When Sn2GeSi (R3m) (-3% uniaxial strain along [0001]) is calculated with r2SCAN+D3(BJ), the average DOS within approximately ±0.2 eV of the Fermi level is 0.119 states/eV per atom, the energy relative to the unstrained structure is 8.562 meV atom⁻¹ and the uniaxial normal stress (compression negative) is -3.252 GPa.

We ran rev-vdW-DF2 on SnMoS₂Se₂ (Cm) and found that its average DOS within approximately ±0.2 eV of the Fermi level is 0.364 states/eV per atom.

When CsAgF₃ (cesium silver fluoride) (I4/mcm) (under biaxial strain of +0.8% in the (001) plane) is calculated with GGA-PBEsol, the average DOS within approximately ±0.2 eV of the Fermi level is 0.221 states/eV per atom, the energy relative to the unstrained structure is 0.260 meV atom⁻¹ and the ⟨σ∥⟩ (tension positive) is 0.386 GPa.

When Ti₂CrN₃ (titanium chromium nitride) (P-3m1) (ε_[0001] = +4.5%, uniaxial) is calculated with r²SCAN, the average DOS within approximately ±0.2 eV of the Fermi level is 0.390 states/eV per atom, the DOS spin polarization near EF is -5.50 % and the largest local spin magnetic moment μ_spin is 2.677 μ_B.